DFT results

compound & space group & theory & result \\
\hline
hexagonal PrCuIn & P$\bar{6}$2m & r²SCAN & mean on site force constant (Pr) 84 N/m; mean on site force constant (Cu) 55 N/m; mean on site force constant (In) 81 N/m \\
dolomite calcium magnesium carbonate & - & r²SCAN & mean phonon frequency (Ca) 207 cm-1; mean phonon frequency (Mg) 317 cm-1; mean phonon frequency (C) 1025 cm-1; mean phonon frequency (O) 524 cm-1 \\
hexagonal Sc$_{2}$AsTe & P6$_{3}$/mmc & PBEsol+SOC & phonon-limited resistivity at 300 K 25 μΩ cm \\
rhombohedral iron(III) bromide (FeBr$_{3}$) & R$\bar{3}$ & r2SCAN+U+rVV10 & volume 27 Å³/atom \\